DFT results

r²SCAN run on Ba2MgAg2 in P4/mbm, neutral Mg vacancy, 30-atom cell finished: average nearest-neighbor outward relaxation at the defect site = 0.261 Å, largest displacement of a host atom = 0.275 Å
r²SCAN run on rhombohedral Al7Ag2Mg3 in No. 166, Al(Ag)^{×}, calculated in a cell of 48 atoms (remark: doubtful: a label or description may not fit the structure that was computed) finished: average nearest-neighbor outward relaxation at the defect site = 0.033 Å
r²SCAN run on monoclinic Ta2TiMgO8 in No. 5, v(Ta)^{×} (6-fold site), calculated in a cell of 24 atoms finished: average nearest-neighbor outward relaxation at the defect site = 0.341 Å, largest displacement of a host atom = 0.590 Å
r²SCAN run on monoclinic Al4CuAg5 in No. 6, Ag(Al)^{×} (site 4 of 4), calculated in a cell of 40 atoms finished: average nearest-neighbor outward relaxation at the defect site = 0.029 Å, largest displacement of a host atom = 0.080 Å
r²SCAN run on orthorhombic Pb2SeTe in No. 25, v(Se)^{×}, calculated in a cell of 32 atoms finished: average nearest-neighbor outward relaxation at the defect site = -0.085 Å, largest displacement of a host atom = 0.535 Å
r²SCAN run on monoclinic Ga4In2As5Sb in No. 6, Ga(As)^{×} (site 3 of 5), calculated in a cell of 48 atoms finished: average nearest-neighbor outward relaxation at the defect site = -0.043 Å, largest displacement of a host atom = 0.153 Å
r²SCAN run on rhombohedral BiSc2NaO6 in No. 146, v(O)^{×} (4-fold site), calculated in a cell of 40 atoms finished: average nearest-neighbor outward relaxation at the defect site = 0.210 Å, largest displacement of a host atom = 0.409 Å
HSE06 run on orthorhombic Al6PAs5 in No. 21, P(Al)^{×} (next to 3 As and 1 P), calculated in a cell of 48 atoms finished: average nearest-neighbor outward relaxation at the defect site = 0.055 Å, largest displacement of a host atom = 0.142 Å
r²SCAN run on hexagonal BeO in No. 176, v(Be)^{×}, calculated in a cell of 36 atoms finished: average nearest-neighbor outward relaxation at the defect site = 0.133 Å, largest displacement of a host atom = 0.179 Å
r²SCAN run on tetragonal Al3CuPt4Sr2 in No. 115, Al(Pt)^{×} (site 2 of 3), calculated in a cell of 30 atoms finished: average nearest-neighbor outward relaxation at the defect site = 0.100 Å, largest displacement of a host atom = 0.152 Å
r²SCAN run on tetragonal SnPd5Se in No. 123, v(Se)^{×}, calculated in a cell of 28 atoms finished: average nearest-neighbor outward relaxation at the defect site = -0.073 Å, largest displacement of a host atom = 0.076 Å
r²SCAN run on hexagonal GaRuSc in No. 189, Sc(Ru)^{×}, calculated in a cell of 27 atoms finished: average nearest-neighbor outward relaxation at the defect site = 0.066 Å, largest displacement of a host atom = 0.193 Å
r²SCAN run on hexagonal Ni2YCaAs2 in No. 194, v(Y)^{×}, calculated in a cell of 36 atoms finished: average nearest-neighbor outward relaxation at the defect site = -0.008 Å, largest displacement of a host atom = 0.055 Å
r²SCAN run on monoclinic Sn5Ge4Si3 in No. 6, v(Ge)^{×} (next to 2 Si and 2 Sn), calculated in a cell of 24 atoms finished: average nearest-neighbor outward relaxation at the defect site = -0.479 Å, largest displacement of a host atom = 2.084 Å
r²SCAN run on tetragonal Cu2Pd9Mg in No. 123, Mg(Pd)^{×} (site 1 of 4), calculated in a cell of 48 atoms finished: average nearest-neighbor outward relaxation at the defect site = 0.005 Å, largest displacement of a host atom = 0.116 Å
r²SCAN run on orthorhombic Rb2GeAs2 in No. 72, v(Rb)^{×}, calculated in a cell of 30 atoms finished: average nearest-neighbor outward relaxation at the defect site = -0.054 Å, largest displacement of a host atom = 0.348 Å
r²SCAN run on ScNi6P4 in P-6m2, neutral Ni vacancy (11-fold site), 33-atom cell finished: average nearest-neighbor outward relaxation at the defect site = -0.018 Å, largest displacement of a host atom = 0.114 Å
r²SCAN run on orthorhombic Al5ZnSc6 in No. 65, v(Sc)^{×} (14-fold site), calculated in a cell of 36 atoms finished: average nearest-neighbor outward relaxation at the defect site = -0.140 Å, largest displacement of a host atom = 0.429 Å
r²SCAN run on hexagonal Ag7Au4 in No. 187, Au(Ag)^{×} (11-fold site), calculated in a cell of 33 atoms finished: average nearest-neighbor outward relaxation at the defect site = -0.002 Å, largest displacement of a host atom = 0.033 Å
r²SCAN run on tetragonal Ge3Si4 in No. 119, v(Si)^{×} (site 2 of 4), calculated in a cell of 28 atoms finished: average nearest-neighbor outward relaxation at the defect site = -0.169 Å, largest displacement of a host atom = 1.121 Å
r²SCAN run on Sn3Ge2Si3 in Pmm2, neutral Si-on-Sn antisite (site 2 of 3), 32-atom cell finished: average nearest-neighbor outward relaxation at the defect site = -0.165 Å, largest displacement of a host atom = 0.174 Å
GGA-PBEsol run on spinel MnYb2Se4, Mn(Yb)^{×}, calculated in a cell of 28 atoms finished: average nearest-neighbor outward relaxation at the defect site = -0.253 Å, largest displacement of a host atom = 0.273 Å
r²SCAN run on tetragonal Ge3Si2 in No. 141, v(Ge)^{×} (next to 4 Ge), calculated in a cell of 30 atoms finished: average nearest-neighbor outward relaxation at the defect site = -0.197 Å, largest displacement of a host atom = 0.201 Å
r²SCAN run on monoclinic Ga7PAs4Sb2 in No. 5, v(Sb)^{×} (site 1 of 2), calculated in a cell of 28 atoms finished: average nearest-neighbor outward relaxation at the defect site = -0.138 Å, largest displacement of a host atom = 0.752 Å
r²SCAN run on Mg4Pt2GaSi in P-6m2, neutral Ga-on-Mg antisite (next to 3 Ga, 4 Mg and 4 Pt), 32-atom cell finished: average nearest-neighbor outward relaxation at the defect site = -0.025 Å, largest displacement of a host atom = 0.114 Å
r²SCAN+D3(BJ) run on trigonal Bi2Ba2Se5 in No. 164, v(Se)^{×} (next to 3 Bi), calculated in a cell of 36 atoms finished: average nearest-neighbor outward relaxation at the defect site = -0.117 Å, largest displacement of a host atom = 0.458 Å
r²SCAN run on tetragonal CuPd9Zr2 in No. 123, v(Pd)^{×} (site 4 of 4), calculated in a cell of 24 atoms finished: average nearest-neighbor outward relaxation at the defect site = -0.036 Å, largest displacement of a host atom = 0.109 Å
GGA-PBEsol run on hexagonal Zn3Au2PdZr3 in No. 189, v(Zr)^{×}, calculated in a cell of 27 atoms finished: average nearest-neighbor outward relaxation at the defect site = -0.043 Å, largest displacement of a host atom = 0.081 Å
r²SCAN run on tetragonal BiCu2AgF8 in No. 97, v(F)^{×}, calculated in a cell of 24 atoms finished: average nearest-neighbor outward relaxation at the defect site = -0.121 Å, largest displacement of a host atom = 0.434 Å
r²SCAN run on tetragonal GaIn3N4 in No. 115, v(In)^{×} (site 1 of 2), calculated in a cell of 32 atoms finished: average nearest-neighbor outward relaxation at the defect site = 0.195 Å, largest displacement of a host atom = 0.224 Å
r²SCAN run on trigonal NbTaN2 in No. 164, v(Ta)^{×}, calculated in a cell of 36 atoms finished: average nearest-neighbor outward relaxation at the defect site = 0.088 Å, largest displacement of a host atom = 0.170 Å
r²SCAN run on monoclinic Ti7CN6 in No. 12, v(N)^{×} (site 1 of 3), calculated in a cell of 42 atoms finished: average nearest-neighbor outward relaxation at the defect site = 0.090 Å, largest displacement of a host atom = 0.104 Å